First-principles data

Pt5InAs (P4/mmm) (in the unit cell of Pt5InSi) was studied in GGA-PBE, where its min. optical phonon freq. at Γ (imag. as negative) equals 68.48 cm-1.

Within GGA-PBEsol, C15 Au2Pb ((001) plane strained biaxially by +0.8%) is found to have a min. optical phonon freq. at Γ (imag. as negative) of -26.95 cm-1.

NaCuMgTe2 (P-4m2) was studied in GGA-PBEsol, where its min. optical phonon freq. at Γ (imag. as negative) equals 42.79 cm-1.

Within GGA-PBEsol, ordered Ga0.25Al0.75As (Amm2) ((100) plane strained biaxially by +2.4%) is found to have a min. optical phonon freq. at Γ (imag. as negative) of 65.51 cm-1.

Within MACE-MPA-0 (machine-learned potential), Y2RhZn (P4/mmm) ((001) plane strained biaxially by +1.5%) is found to have a min. optical phonon freq. at Γ (imag. as negative) of 74.99 cm-1.

Eu6CdIn (P-6m2) was studied in PET-OMat-S (machine-learned potential), where its min. optical phonon freq. at Γ (imag. as negative) equals -27.65 cm-1.

wurtzite lithium fluoride (P6_3mc) ((0001) plane strained biaxially by +1%) was studied in GGA-PBEsol, where its min. optical phonon freq. at Γ (imag. as negative) equals 153.3 cm-1, its mean high-frequency relative permittivity equals 1.904, its long-wavelength refractive index n_∞ averaged over polarisation directions equals 1.380 and its optical anisotropy Δn (n_e − n_o) equals 0.006. Measurements on unstrained LiF (Fm-3m) find a refractive index of 1.39 (average index). Measurements on unstrained LiF (cubic, Fm-3m) find an electronic permittivity of 1.9.

In2CuSn (P-3m1) was studied in SevenNet-0 (machine-learned potential) (remark: doubtful: it relaxed to a cell whose proportions differ from the given one's by over 8%), where its min. optical phonon freq. at Γ (imag. as negative) equals 14.57 cm-1.

Within GGA-PBEsol, ordered Sn0.1Si0.9 (I-4m2) (under uniaxial strain of +1% in the [001] direction, other dimensions fixed) is found to have a min. optical phonon freq. at Γ (imag. as negative) of 70.26 cm-1.

Within PBE+D3(BJ), γ-InSe (R3m) (at 1.5 GPa) is found to have a min. optical phonon freq. at Γ (imag. as negative) of 40.01 cm-1.

InGaAsSb (R3m) ((0001) plane strained biaxially by +3.6%) was studied in MACE-MPA-0 (machine-learned potential), where its min. optical phonon freq. at Γ (imag. as negative) equals 47.79 cm-1.

HgBa2CuO4 (P4/mmm) (+3% biaxial strain in the (001) plane) was studied in MACE-MPA-0 (machine-learned potential), where its min. optical phonon freq. at Γ (imag. as negative) equals 30.85 cm-1.

Within PET-MAD-S 1.6+D3(BJ) (machine-learned potential), Tl2CsScF6 (I4/m) is found to have a min. optical phonon freq. at Γ (imag. as negative) of -62.87 cm-1.

Within PBE+D3(BJ), germanium tetrafluoride (I4/mmm) is found to have a min. optical phonon freq. at Γ (imag. as negative) of 116.1 cm-1, a mean high-frequency relative permittivity of 2.257, a long-wavelength refractive index n_∞ averaged over polarisation directions of 1.502 and an optical anisotropy Δn (n_e − n_o) of -0.040.

Within PET-OMat-S (machine-learned potential), Ta2MoN3 (P-6) is found to have a min. optical phonon freq. at Γ (imag. as negative) of 145.2 cm-1.

Within GGA-PBE, KLuS2 (R-3m) is found to have a min. optical phonon freq. at Γ (imag. as negative) of 93.90 cm-1, a mean high-frequency relative permittivity of 4.875, a long-wavelength refractive index n_∞ averaged over polarisation directions of 2.208 and an optical anisotropy Δn (n_e − n_o) of -0.293.

ordered GeS0.5Te0.5 (Pm) (shear strain of +1.5% between the [001] and [010] directions) was studied in GGA-PBEsol, where its min. optical phonon freq. at Γ (imag. as negative) equals 58.48 cm-1.

Ga3LuO6 (Cm) was studied in SevenNet-0 (machine-learned potential), where its min. optical phonon freq. at Γ (imag. as negative) equals 64.96 cm-1.

Sc2InN3 (I4/mmm) (-1.5% biaxial strain in the (001) plane) was studied in PET-MAD-S 1.6 (machine-learned potential), where its min. optical phonon freq. at Γ (imag. as negative) equals 147.8 cm-1.

Within PET-MAD-S 1.6 (machine-learned potential), RuO2 (P42/mnm) (-1% uniaxial strain along [001]) is found to have a min. optical phonon freq. at Γ (imag. as negative) of 165.6 cm-1.

rock-salt AgCl (Fm-3m) (+1.5% uniaxial strain along [110]) was studied in GGA-PBEsol, where its min. optical phonon freq. at Γ (imag. as negative) equals 110.0 cm-1, its mean high-frequency relative permittivity equals 5.468 and its long-wavelength refractive index n_∞ averaged over polarisation directions equals 2.338. Measurements on unstrained AgCl (Fm-3m) find an electronic permittivity of 3.9 and a refractive index of 2 (rounded).

gallium phosphide (R-3m) was studied in GGA-PBEsol, where its min. optical phonon freq. at Γ (imag. as negative) equals 70.33 cm-1.

HfTiN2 (P4/mmm) was studied in r²SCAN, where its min. optical phonon freq. at Γ (imag. as negative) equals 206.7 cm-1.

Within EAM (force field), Fe5Co4Ni (Cmmm) is found to have a min. optical phonon freq. at Γ (imag. as negative) of 47.03 cm-1.

Within PBE+D3(BJ), Nb2Mo2Se7Te (P3m1) is found to have a min. optical phonon freq. at Γ (imag. as negative) of 16.44 cm-1.

ordered PbS0.5Se0.5 (P3m1) was studied in PET-OMAD-S (machine-learned potential), where its min. optical phonon freq. at Γ (imag. as negative) equals 31.29 cm-1.

Within PET-MAD-S 1.6 (machine-learned potential), ordered GeSe0.5Te0.5 (P4/mmm) is found to have a min. optical phonon freq. at Γ (imag. as negative) of -129.0 cm-1.

Within LDA, VCr2Sn (Fm-3m) (remark: doubtful) is found to have a min. optical phonon freq. at Γ (imag. as negative) of 190.3 cm-1.

Cu2InAlO4 (P-3m1) was studied in GGA-PBE, where its min. optical phonon freq. at Γ (imag. as negative) equals 50.66 cm-1.

Within GGA-PBEsol, cadmium zirconate (R3c) is found to have a min. optical phonon freq. at Γ (imag. as negative) of 86.01 cm-1.

Bi3AlO6 (R3) was studied in SevenNet-l3i5 (machine-learned potential), where its min. optical phonon freq. at Γ (imag. as negative) equals 72.69 cm-1.

Within GGA-PBE, TiGeO4 (Cmmm) (under biaxial strain of +2% in the (100) plane, other dimensions fixed) is found to have a min. optical phonon freq. at Γ (imag. as negative) of -54.62 cm-1.